DFT results

At the HSE06 on r2SCAN geometries level, a Ga atom (bonded to 4 O; 3.62 Å from the defect) at an O vacancy (charge 0; the missing O was bonded to 1 In and 3 Zn; nearest metals Zn at 1.5 Å, Zn at 1.6 Å, In at 2.0 Å, Zn at 3.1 Å and Ga at 3.6 Å) in amorphous oxide with a metal composition of In:Ga:Zn = 2:1:2 (remark: such values missed their lab check; a learned potential made the glass) shows a quadrupole coupling C_Q of ⁷¹Ga of -12.0 MHz. At the DFT-r2SCAN level, a Ga atom (bonded to 4 O; 3.83 Å from the defect) at interstitial H (charge -1; as H on metal; nearest metals In at 1.9 Å, In at 2.0 Å, Zn at 2.2 Å, Ga at 3.2 Å and Zn at 3.3 Å) in amorphous InGaZnO4 with a low mass density of 5.53 g cm⁻³ (remark: such values missed their lab check; a learned potential made the glass; usually not the lowest form at this charge) shows a quadrupole coupling C_Q of ⁷¹Ga of -12.3 MHz and a field-gradient asymmetry η of 0.39. At the DFT-r2SCAN level, a Ga atom (bonded to 4 O; to 5 O without the defect; 3.27 Å from the defect) at an O vacancy (charge +2; the missing O was bonded to 2 Ga; nearest metals Ga at 2.4 Å, Ga at 2.7 Å, Ga at 3.0 Å, Ga at 3.3 Å and Ga at 3.5 Å) in amorphous Ga2O3 (a-Ga2O3) (remark: such values missed their lab check; a learned potential made the glass; the sign means little, as η is near 1) shows a quadrupole coupling C_Q of ⁷¹Ga of -21.0 MHz and a field-gradient asymmetry η of 0.95. At the LAK on r2SCAN geometries level, a Ga atom (bonded to 5 O; 3.22 Å from the defect) at an O vacancy holding one H (charge +1; as H on metal; the missing O was bonded to 3 Ga; nearest metals Ga at 1.7 Å, Ga at 2.0 Å, Ga at 2.7 Å, Zn at 3.2 Å and Zn at 3.2 Å) in a-Ga-Zn-O (cation ratio Ga:Zn = 1:1) (remark: such values missed their lab check; a learned potential made the glass) shows a quadrupole coupling C_Q of ⁷¹Ga of -19.2 MHz. According to LAK on r2SCAN geometries, a Ga atom (bonded to 4 O; 3.54 Å from the defect) at an O vacancy holding one H (charge +1; as H on metal; the missing O was bonded to 3 Ga; nearest metals Ga at 1.7 Å, Ga at 2.7 Å, Zn at 3.2 Å, Ga at 3.3 Å and Zn at 3.5 Å) in amorphous In-Ga-Zn oxide (In:Ga:Zn = 1:2:1) (remark: such values missed their lab check; a learned potential made the glass) has a quadrupole coupling C_Q of ⁷¹Ga of -21.8 MHz. According to HSE06 on r2SCAN geometries, a Ga atom (bonded to 4 O at 1.82 to 1.86 Å) (the 2nd highest in coupling of 3 such) in amorphous Ga-Zn oxide (Ga:Zn = 5:1) (defect-free, quenched sample 1) (remark: such values missed their lab check; a learned potential made the glass) has a quadrupole coupling C_Q of ⁷¹Ga of 7.8 MHz. At the HSE06 on r2SCAN geometries level, a Ga atom (bonded to 6 O at 1.93 to 2.06 Å) in a-In-Ga-O (cation ratio In:Ga = 1:5) (defect-free quenched configuration #2) (remark: such values missed their lab check; a learned potential made the glass) shows a quadrupole coupling C_Q of ⁷¹Ga of -4.4 MHz. According to HSE06 on r2SCAN geometries, a Ga atom (bonded to 4 O; 3.81 Å from the defect) (the lower in coupling of 2 such) at interstitial H (charge -1; as H on metal; nearest metals Zn at 1.6 Å, Zn at 1.7 Å, Zn at 2.9 Å, Ga at 3.2 Å and In at 3.5 Å) in amorphous In-Ga-Zn oxide (In:Ga:Zn = 1:1:4) (remark: such values missed their lab check; a learned potential made the glass; usually not the lowest form at this charge; includes a lasting rearrangement of the glass) has a quadrupole coupling C_Q of ⁷¹Ga of -19.7 MHz. At the LAK on r2SCAN geometries level, a Ga atom (with a share of the trapped electrons; neighbours O at 1.80, 1.86 and 1.96 Å; nearest metal Ga at 2.47 Å; 1.45 Å from the defect) at an O vacancy (charge 0; the missing O was bonded to 3 Ga; nearest metals Ga at 1.4 Å, Ga at 1.7 Å, Ga at 2.1 Å, Ga at 3.5 Å and Ga at 3.5 Å) in amorphous In-Ga-Zn oxide (In:Ga:Zn = 1:3:2) (remark: such values missed their lab check; a learned potential made the glass) shows a quadrupole coupling C_Q of ⁷¹Ga of 20.8 MHz and a field-gradient asymmetry η of 0.55. At the LAK on r2SCAN geometries level, a Ga atom (bonded to 4 O; 3.66 Å from the defect) at an O vacancy holding two H (charge 0; as two H on metals; the missing O was bonded to 1 In and 2 Ga; nearest metals Ga at 1.9 Å, Ga at 2.0 Å, In at 2.2 Å, In at 3.2 Å and Ga at 3.2 Å) in a-In-Ga-O (cation ratio In:Ga = 1:1) (remark: such values missed their lab check; a learned potential made the glass) shows a quadrupole coupling C_Q of ⁷¹Ga of -9.0 MHz. At the DFT-r2SCAN level, a Ga atom (bonded to 5 O at 1.86 to 2.04 Å) in amorphous oxide with a metal composition of In:Ga:Zn = 2:3:1 (defect-free quenched configuration #2) (remark: such values missed their lab check; a learned potential made the glass) shows a quadrupole coupling C_Q of ⁷¹Ga of 15.3 MHz and a field-gradient asymmetry η of 0.38. At the DFT-r2SCAN level, a Ga atom (bonded to 4 O; 3.88 Å from the defect) at interstitial H (charge -1; as H on metal; nearest metals Zn at 1.6 Å, Zn at 1.7 Å, Zn at 2.7 Å, Zn at 3.0 Å and Zn at 3.0 Å) in amorphous oxide with a metal composition of In:Ga:Zn = 1:3:6 (remark: such values missed their lab check; a learned potential made the glass; usually not the lowest form at this charge) shows a quadrupole coupling C_Q of ⁷¹Ga of 22.0 MHz and a field-gradient asymmetry η of 0.24.